{"compound": "VB3", "space_group": "#12", "method": "HSE06", "mean density of states in a window of roughly ±0.4 eV centred on E_F [states/eV per atom]": 0.134}
{"compound": "Ba3O2", "space_group": "I41md", "system": "(110) surface, 8.2 Å film", "method": "PBEsol", "surface formation energy [J/m²]": 0.3}
{"compound": "Hf2Ru", "space_group": "#123", "method": "vdW-DF3-opt1", "mean density of states in a window of roughly ±0.2 eV centred on E_F [states/eV per atom]": 0.724}
{"compound": "BaMgPdAl", "space_group": "#160", "method": "PBEsol", "Debye temperature derived from elastic moduli [K]": 210.4}
{"compound": "Pd5Sn", "space_group": "#12", "system": "(100) surface, 12.4 Å film", "method": "HSE06", "remark": "doubtful: it includes the strain energy of another functional's geometry", "surface formation energy [J/m²]": 1.4}
{"compound": "MoW3Rh8", "space_group": "#8", "method": "WC", "remark": "doubtful: it includes the strain energy of another functional's geometry", "E_form [eV per atom]": -0.3}
{"compound": "Sr2CrN3", "space_group": "P-1", "system": "La substituting for Sr (site 1 of 2), 1 in 12", "method": "PBEsol", "substitution energy E_sub [eV]": -0.7}
{"compound": "orthorhombic perovskite potassium niobium oxide", "method": "DD-r²SCANH", "calculated largest E_g near the Fermi energy [eV]": 3.920, "calculated occupied-unoccupied gap [eV]": 3.920}
{"compound": "SrIrGe3", "space_group": "Fmm2", "method": "PBEsol", "average volume per atom [Å3/atom]": 20}
{"compound": "YPdAs2", "space_group": "#129", "method": "MACE-MPA-0 (machine-learned potential)", "lowest q = 0 optical phonon frequency ν_opt (minus sign if imaginary) [cm-1]": -96.68}
{"compound": "strontium orthovanadate (Sr3V2O8)", "space_group": "#5", "system": "(100) surface, 13.1 Å film", "method": "r2SCAN", "E_vac − E_CBM [eV]": 2.5}
{"compound": "Zr3NbN3", "space_group": "#63", "system": "(110) surface, 12.6 Å film", "method": "r2SCAN", "calculated energy band gap [eV]": 0.0}